- cubic yttria, N substituting for O adjacent to H in an interstitial position, charge +1, spin 1/2, about C1 symmetry, nucleus: Y with 5 O at 2.19 to 2.29 Å, 1 H at 2.43 Å and 1 N at 2.44 Å, 2.44 Å from the atom with the most spin: DD-PBE0 on HSE06 geometries (remark: this charge is never the stable one; the isotropic part lacks core polarization) A_iso(⁸⁹Y) -20.2 MHz, Y-89 axial HFCC b (A∥ = a_iso + 2b) -7.92 MHz